Q: What does PBEsol give for Pb substituting for Si in K2NiF4-type Ca2SiO4 (I4/mmm) (1 in 5)?
A: The calculated width of the largest electronic gap close to EF is 3.177 eV and the calculated energy separation between the highest filled and lowest empty states is 3.177 eV.

Task: estimate the r2SCAN+SOC result for neutral interstitial Li in ordered ZnSe0.8Te0.2 (Imm2, #44) (relative to the pure elements, supercell of 30 atoms) (remark: doubtful: it includes the strain energy of another functional's geometry).
Answer: ΔEf 0.78 eV

Task: estimate the PBEsol result for a neutral O monovacancy (next to 2 Mn and 1 Pd) in MnPdO4 (P21/c, #14) (36 atoms/cell) (remark: doubtful: it relaxed to a cell whose proportions differ from the given one's by over 8%).
Answer: total spin moment per cell 0.000 μ_B and maximum local spin moment 2.305 μ_B

Task: estimate the r2SCAN+SOC result for substitutional Si on the Al site (site 1 of 3) in ordered Sc0.5Al0.5N (P2/m, #10) (substitution level 1/8).
Answer: calculated width of the largest electronic gap close to EF 1.414 eV and calculated energy separation between the highest filled and lowest empty states 0.000 eV

Q: What does r2SCAN give for the (001) surface of CsAuSe3 (C2/c) (10.6 Å film)?
A: The calculated minimum direct energy gap is 1.846 eV.

Q: What does HISS+SOC give for the (1 0 0) face of Bi2O2Se (C2/c, #15) (film thickness 16.5 Å)?
A: The calculated band gap is 2.16 eV.

Q: What does r2SCAN give for the (100) surface of Ti3Al (I4/mmm) (7.9 Å film)?
A: The average nearest-neighbour interatomic distance is 2.725 Å, the slab thickness between the outermost nuclei is 5.906 Å and the minimum distance between any two atoms is 2.708 Å.

Task: estimate the HSE06 result for the (10-10) surface of CaAs (P-62m) (4.5 Å film) (remark: doubtful: this k-mesh is coarse for a metal).
Answer: conduction band minimum below the vacuum level 2.41 eV

Task: estimate the r2SCAN+SOC result for substitutional W on the vanadium site in VPt4 (C2/m, #12) (substitution level 1/6).
Answer: density of states N(E) averaged over approximately EF ± 0.4 eV 0.992 states/eV per atom

Task: estimate the AM05 result for a neutral In monovacancy (next to 3 In and 2 Zn) in BaZnIn6 (P4/mmm, #123) (32 atoms/cell).
Answer: density of states N(E) averaged over approximately EF ± 0.4 eV 0.325 states/eV per atom

Task: estimate the r2SCAN result for substitutional Ge on the Si site in Ti3Si (Cmcm, #63) (substitution level 1/8) (remark: doubtful: the cells may differ in a second way, such as a distortion that only some of them made, so their differences needn't come from the stated change).
Answer: density of states N(E) averaged over approximately EF ± 0.4 eV 0.981 states/eV per atom

Q: What does LDA give for P substituting for Ge (site 6 of 6) in SnSi6CGe6 (Cm) (1 in 18) (remark: doubtful: it includes the strain energy of another functional's geometry)?
A: The substitution energy is -0.40 eV.

Task: estimate the r2SCAN result for substitutional Ge on the Co site in C15 TiCo2 (Fd-3m, #227) (substitution level 1/16).
Answer: density of states N(E) averaged over approximately EF ± 0.4 eV 1.290 states/eV per atom

Q: What does Stillinger-Weber (force field) give for Cd2HgSe2Te (P3m1, #156) (remark: without LO-TO splitting)?
A: The maximum zone-center phonon frequency (no LO-TO splitting) is 249 1/cm.

Q: What does PBEsol give for Mg4Cd2Y3Ag3 (Imm2, #44)?
A: The bulk modulus B is 63 GPa.

Q: What does r2SCAN give for substitutional Hf on the Y site in Y6MoO12 (R-3, #148) (substitution level 1/12) (remark: doubtful: two programs disagree under PBEsol)?
A: The maximum local spin moment is 0.599 μ_B.

Task: estimate the PBEsol+D3 result for the (1 0 0) face of LiSrBi (P4/nmm, #129) (film thickness 4.8 Å).
Answer: ionization potential 3.04 eV

Task: estimate the LDA result for the (0 1 0) face of InGa2PSb2 (Cm, #8) (film thickness 8.5 Å) (remark: doubtful: it includes the strain energy of another functional's geometry).
Answer: γ_surf 0.62 J m⁻²

Q: What does LDA give for the (10-10) surface of SnGe (P63mc) (11.2 Å film, hydrogen-capped) (remark: doubtful: it includes the strain energy of another functional's geometry)?
A: The surface energy referenced to the bulk and molecular H2 is 0.339 J m⁻².

Q: What does HSE06 give for a slab model of the (100) surface of ordered Hg0.5Zn0.5Se (thickness ≈ 11 Å, indexed as {10-10} in the underlying hexagonal cell, Te substituted for the outermost Se)?
A: The calculated minimum direct energy gap is 1.246 eV.

Q: What does r2SCAN give for CoNiCuAl2 (P3m1, #156)?
A: The cell volume per atom is 12.9 Å^3/atom.

Task: estimate the PBEsol result for a neutral Mo antisite on the W site in B2 W0.5Mo0.5 (Pm-3m, #221) (32-atom cell, Mo-rich growth conditions).
Answer: ΔEf 0.01 eV

Task: estimate the HSE03 result for VRu2Zn (Immm, #71).
Answer: calculated band gap 0.00 eV

Task: estimate the optPBE-vdW result for a (100) film of BaNi2Si (about 10 Å thick, with Sr for the outermost Ba).
Answer: density of states N(E) averaged over approximately EF ± 0.2 eV 0.560 states/eV per atom